First-principles data

We ran LAK on r²SCAN geometries on an O atom (bonded to 1 In and 2 Ga at 1.86 to 2.15 Å) in amorphous-phase InGaZnO$_{4}$ (pristine, quenched model 3) (remark: such values missed their lab check; a learned potential made the glass; the sign means little, as η is near 1) and found that its ¹⁷O quadrupolar coupling constant C_Q is -3.82 MHz.